Calculated properties

Within HSE06 on r2SCAN+rVV10 geometries, BaTiO3 in the perovskite structure with 6 Ca and 6 Hf substituting for Ba and Ti, respectively, per 8 f.u. (one quasi-random cell, stress-free, space group Cc) (remark: not checked against measurements) is found to have a calculated band gap of 4.90 eV.

Within HSE06-D3(BJ)//r2SCAN+rVV10 with a ωB97M-V cluster correction, the etch step (*O)3Si(OSi(CH3)3) + HF(g) + HF(g) → (*O)3SiF + HF(g) + Si(CH3)3(OH)(g) (HF replacing OSi(CH3)3, with a second HF as the proton's relay) on noncrystalline SiO2 with a mixed termination of Me3SiO (2.1 per nm²) and OH (2.1 per nm²) (at the Si that starts bonded to O at 1.59, O at 1.61, O at 1.65 and O at 1.65 Å, whose 1.59 Å bond breaks, 1.45 nm² cell) (remark: not checked against measurements; one patch of a glass that a learned potential made; one site of one small amorphous model) is found to have a co-adsorption energy of both molecules before reaction (negative if bound) of -0.91 eV.

The reaction In-O + H2S → In-SH + H-O of one molecule with one In-O bond in In2O3 with an amorphous structure (at one 2.1 Å bond picked as typical, with the attacked In bonded to 5 O, and the leaving O to 4 In at angles of 99°, 106° and 126° to the bond, with the molecule beside it, before it reacts) was studied in r2SCAN+rVV10 (remark: a learned potential made the glass; other bonds change too), where its distance from the attacked In to the leaving O equals 2.32 Å, its distance from the attacked In to the molecule's S equals 2.87 Å, its distance from the molecule's S to the transferred H equals 1.38 Å and its distance from the leaving O to the transferred H equals 2.45 Å.

Within HSE06 ΔSCF on r2SCAN+rVV10 geometries, a C atom (bonded to 3 H and N; one of 4 alike) of intact adsorbed W(NtBu)2(NMe2)2 on a-Al2O3 with OH coverage of 7.2 nm⁻² (coverage 0.45 per nm²) (remark: not checked against measurements; one small patch, and a learned potential made the glass; the surface is metastable, as it has a lower form; at best metastable, as a reacted form is lower) is found to have a core-level C 1s binding-energy shift (relative to C bonded to 3 H and N in gaseous W(NtBu)2(NMe2)2) of -0.87 eV.

a single Mg atom adsorbed at the B step edge (triangular microfacet) of Zn(0001) was studied in transition-state theory on PBEsol with r2SCAN+rVV10's prefactor (remark: the same calculation in r2SCAN+rVV10 missed its lab check on barriers; only a scale, as the barrier is under 3 kT), where its rate per path of hopping along the step's foot (400 °C) equals 1.8e+11 s⁻¹.

the reaction Ru(acac)2(CO)2* → Ru(CH3C(O)CHC(CH2)O)(acac)(CO)2* + H* on Ru(0001) precovered with 7.5 O per nm² (1.59 nm² cell, acac: acetylacetonate) was studied in optB88-vdW//rev-vdW-DF2 (remark: the same calculation in rev-vdW-DF2 missed its lab check on clean surfaces' barriers), where its activation barrier from the adsorbed reactant equals 0.19 eV and its energy of the transition state less that on the clean surface, both relative to the gas equals 0.93 eV.

The reaction 1/2 H2(g) → H(surface) on silver (111) surface, bare before adsorption, with 4.6 × 10¹⁴ H atoms/cm² adsorbed (0.86 nm² cell) was studied in r2SCAN+rVV10 (remark: this method missed its lab check), where its mean reaction energy (from zero up to this coverage) equals 0.07 eV and its mean reaction energy (from 3.5 per nm² up to this coverage) equals 0.05 eV.

Within DFT-r2SCAN, a pair made of a carbon-on-oxygen substitution and a strontium-on-zirconium substitution in m-ZrO2 (in its lowest form at each charge) (remark: the supercell may bias an open shell's anisotropy; not checked against measurements) is found to have a slope of the formation energy with tensile biaxial strain in the (001) plane (charge -1, Fermi level at the valence band top) of -381 meV/% and a slope of the formation energy with tensile strain under uniaxial stress along [100] (charge -1, Fermi level at the valence band top) of -185 meV/%.